Simulation summary

PBEsol predicts that ordered Mg0.5Zn0.5Se in P3m1 (-3% [0001] uniaxial strain) has an energy relative to the unstrained cell of 5.215 meV/atom and a uniaxial stress, positive in tension of -2.108 GPa.
LDA predicts that CdHg2ZnTe4 in P3m1 has a lowest optical phonon at the zone centre (negative if imaginary) of 18.88 cm⁻¹.
HSE06 gives NiAs-type TiSe in P63/mmc (+2% biaxial strain in the (11-20) plane, other dimensions held) (remark: doubtful) a mean Fermi velocity of 3.198 10⁵ m/s.
PBEsol predicts that In3Al2P4As in Imm2 has a mean electron mass of 0.11 m_e.
rev-vdW-DF2+SOC gives CrGe (chromium monogermanide) in P2_13 a net moment of 0.47 μB/atom.
MACE-MPA-0 (machine-learned potential) predicts that TiNbRu3Al in Amm2 has a volume of 14.8 Å³/atom.
vdW-DF2 gives YBS3 in C2/m ((001) plane strained biaxially by +2.25%, remaining dimensions unchanged) a calculated smallest direct gap of 1.966 eV.
DD-r²SCANH gives M-fergusonite lutetium niobate a calculated smallest direct gap of 6.116 eV.
r2SCAN predicts that HfTaS3Se in P3m1 has a density of states within about 0.2 eV of the Fermi level of 0.358 states/eV per atom.
revPBE0 predicts that MgZnSeS in Pna2_1 has a calculated band gap of 4.18 eV.
LDA gives Ba2ZrSnO6 in Fm-3m a volume of 14.0 Å³/atom.
HISS+SOC gives ZnTaPt2 in Pmm2 a calculated band gap of 0.00 eV.
r2SCAN predicts that In2Sn in C2/m has an energy of formation of 0.08 eV/atom.
r²SCAN+D3(BJ)-ATM gives CsRb3Au2Bi2 in Pm (remark: doubtful) a mean electronic relative permittivity of 7.266 and a long-wavelength refractive index (mean over directions) of 2.696.
EAM (force field) gives TiMoNi in Fmmm a volume of 14.7 Å³/atom.
PBEsol predicts that Fe6SbSi in P4/mmm has a volume of 11.6 Å³/atom.
r²SCAN+rVV10 predicts that In3Ga2P3As2 in Imm2 has an energy of formation of -0.38 eV/atom.
HSE06 predicts that ScGa3Al2 in P-3m1 (remark: doubtful: it includes the strain energy of another functional's geometry) has an energy of formation of -0.27 eV/atom.
HSE06+D3 predicts that In2Te2BrI in Cm (remark: without LO-TO splitting) has a top optical phonon of 240 cm-1.
r2SCAN predicts that BiAlS3 in P2_1/m (remark: without LO-TO splitting) has a top optical phonon of 431 cm-1.
PBEsol predicts that CaIn2SnO6 in R3 has a lowest optical phonon at the zone centre (negative if imaginary) of 130.0 cm⁻¹, a mean electronic relative permittivity of 4.553, a long-wavelength refractive index (mean over directions) of 2.134 and a birefringence (extraordinary less ordinary index) of -0.051.
r2SCAN gives SrCuSeF in P4/nmm (-2% [110] uniaxial strain) a lowest optical phonon at the zone centre (negative if imaginary) of 41.81 cm⁻¹.
r²SCAN+SOC predicts that Ga2AlBP4 in I-42m has a calculated band gap of 1.41 eV.
HSEsol predicts that beta1-divanadium hydride has a volume of 9.1 Å³/atom.
PBEsol+DMFT predicts that C15 ScNi2 has a largest lasting moment of a d shell in the paramagnet of 0.047 μB, a largest instantaneous moment of a d shell of 1.018 μB and a mass enhancement of the quasiparticles of 1.240.
r2SCAN gives Ti3Co2Ga in P4/mmm (remark: without LO-TO splitting) a top optical phonon of 294 cm-1.
vdW-DF-cx gives InZnF3 in Pm-3m an energy of formation of -2.30 eV/atom.
HSE06 gives ScPdAgZn in F-43m a bulk modulus of 106 GPa.
LDA predicts that Au4In2SnBi3Sb2 in I-42m (remark: doubtful: it includes the strain energy of another functional's geometry) has an energy of formation of -0.05 eV/atom.
HSE06 gives CsRbAg2S2 in P4mm an energy of formation of -0.68 eV/atom.
HSE06 gives MgTiPdIn in P4mm a density of states within about 0.2 eV of the Fermi level of 0.419 states/eV per atom.
PBEsol+D3(BJ) gives Cs2RbKCl2F2 in P2/m a mean electron mass of 0.44 m_e.